formula; system; theory; remark; result
α-cristobalite SiO2(101) with 4.9 single Si-OH groups per nm²; "etch step (*NH)2(*O)SiF + HF(g) + NH3(g) → (*NH)(*O)SiF2···*NH2 + NH3(g) (HF adding across the Si-N back bond, with NH3 as the proton's relay; NH in place of two of the site's O neighbours), surface unit cell of 1.63 nm²"; ωB97M-V//r2SCAN+rVV10; "not checked against measurements; a proton is already shared or passed in the adsorbed state"; combined adsorption energy of the two reactant molecules before reaction (negative = exothermic) -1.30 eV
(0001) face of beta-Si3N4 carrying 6.0 NH2 and 6.0 NH groups per square nanometer; "etch step (*N)2(*NH)Hf(NH2) + HF(g) + H2O(g) → (*N)2(*NH)HfF + H2O(g) + NH3(g) (HF replacing NH2, with H2O as the proton's relay; Hf in place of the reacting Si atom; the site also has a dative bond to *NH), 1.50 nm² supercell"; r2SCAN+rVV10; "not checked against measurements; a proton is already shared or passed in the adsorbed state"; combined adsorption energy E_ads of both molecules in the pre-reaction complex (negative if favourable) -1.81 eV
Ge(111) with one Br on each top Ge atom; etch step (*Ge)3GeBr + H2O(g) + H2O(g) → (*Ge)3Ge(OH) + HBr(g) + H2O(g) (H2O replacing Br, with a second H2O as the proton's relay), surface unit cell of 1.25 nm²; ωB97M-V//r2SCAN+rVV10 with a CCSD(T) cluster correction; not checked against measurements; "combined adsorption energy of the two reactant molecules before reaction (negative = exothermic) -0.48 eV; reaction energy ΔE = E(separated products) − E(separated reactants) 0.73 eV; E(adsorbed products) − E(separated reactants) 0.11 eV; ΔE_des for both gaseous products 0.62 eV"